Calculated properties

Crystal, Symmetry, Case, Functional, Remark, Surface energy [J/m2]
Zr2Co2Cu, P4/mbm, "(100) surface, 13.2 Å film", HSE12s, doubtful: it includes the strain energy of another functional's geometry, 2.0
ordered Ga₀.₅Al₀.₅Bi(110), I4̄2d, thickness t = 9.0 Å, PET-OMat-S (machine-learned potential), -, 0.3